Computed values

TS1 (aqueous In–P cleavage by OH⁻, In(OH)2(H2O)-PH2 cluster model of InP), 1 further explicit water, etchant at 1 mol/L, hydrolysis; at this point: In-P breaks by ωB97M-V/SMD//B3LYP-D4 => In-P Wiberg bond order (bond to the leaving group) 0.19, intrinsic atomic orbital charge on the central In 1.50 e, intrinsic atomic orbital charge on the leaving P -0.64 e